Simulation summary

- cubic NiAl in #221, step edge parallel to [001] between (110) terraces, unreconstructed single-layer step, vicinal (210) surface, terrace width 6.1 Å, second most stable edge termination in PBEsol at mid-range chemical potentials, lowest-coordinated atom Ni (CN 8), deficit of 0.5 Al atoms per period relative to bulk and terraces: DFT (PBEsol) (remark: such dipoles came out smaller than the few measured ones) step-edge dipole p_step per unit cell along the step (positive if the work function drops) 0.091 D
- CoSi₂, close-packed B-type step (triangular microfacet) on the (111) surface, fluorite-type, no reconstruction, one-trilayer-high step from the (221) vicinal surface, 10.8 Å wide terraces with full Si-Co-Si termination, edge termination ranked third in stability by PBEsol at the midpoint of the chemical potential range, minimum coordination number 4 (on Co), Si-deficient by 1 atom per period with respect to the crystal and its terraces: RPBE on rescaled PBEsol geometries (remark: such dipoles came out smaller than the few measured ones) step-edge dipole p_step per unit cell along the step (positive if the work function drops) 0.541 D
- NiSi2, open step along [11-2] on the (111) surface, fluorite structure, unreconstructed, terrace ending in a whole Si-Ni-Si layer, one layer high, from the vicinal (132) surface with terraces 7.6 Å wide, lowest-energy edge termination in PBEsol at midway chemical potentials, whose least coordinated atom is Si with 5 neighbours, stoichiometric: LDA on rescaled PBEsol geometries (remark: such dipoles came out smaller than the few measured ones) step-edge dipole p_step per unit cell along the step (positive if the work function drops) -0.401 D
- Cu in Fm-3m, step along [1-10] on the (110) surface, unreconstructed, one layer high, from the vicinal (3 3 -1) surface with terraces 5.3 Å wide: DFT (PBEsol) (remark: such dipoles came out smaller than the few measured ones) step-edge dipole p_step per unit cell along the step (positive if the work function drops) -0.031 D
- cubic Ir in #225, A-type step on the (111) surface, unreconstructed, monatomic step, from vicinal (112), terrace width 6.3 Å: DFT (PBEsol) (remark: such dipoles came out smaller than the few measured ones) step-edge dipole p_step per unit cell along the step (positive if the work function drops) 0.126 D
- cubic RuAl in #221, step edge parallel to [001] between (110) terraces, unreconstructed single-layer step, vicinal (430) surface, terrace width 14.7 Å, second most stable edge termination in PBEsol at mid-range chemical potentials, lowest-coordinated atom Ru (CN 8), deficit of 0.5 Al atoms per period relative to bulk and terraces: DFT (PBEsol) (remark: such dipoles came out smaller than the few measured ones) step-edge dipole p_step per unit cell along the step (positive if the work function drops) 0.146 D
- TiN in Fm-3m, A step (close-packed, with a square microfacet) on the N-ended (111) surface, unreconstructed, one layer high, from the vicinal (113) surface with terraces 4.3 Å wide, second lowest-energy edge termination in PBEsol at midway chemical potentials, whose least coordinated atom is Ti with 3 neighbours, with 1.3 fewer N atoms per period than the crystal and its terraces would have: LDA on rescaled PBEsol geometries (remark: such dipoles came out smaller than the few measured ones) step-edge dipole p_step per unit cell along the step (positive if the work function drops) 1.435 D
- hexagonal Ru in #194, step edge parallel to [0001] between (10-10) terraces, single-height step modelled by the stepped (4-1-30) surface without reconstruction, terraces 9.4 Å across ending in two closely spaced planes, edge termination ranked second in stability by PBEsol, whose most undercoordinated atom is 5-coordinate Ru: RPBE on rescaled PBEsol geometries (remark: such dipoles came out smaller than the few measured ones) step-edge dipole p_step per unit cell along the step (positive if the work function drops) 0.390 D
- WSi₂, step edge parallel to [3-31] between (110) terraces, C11b structure, unreconstructed, one layer high, from the vicinal (2 1 -3) surface with terraces 3.4 Å wide: RPBE on rescaled PBEsol geometries (remark: such dipoles came out smaller than the few measured ones) step-edge dipole p_step per unit cell along the step (positive if the work function drops) 0.007 D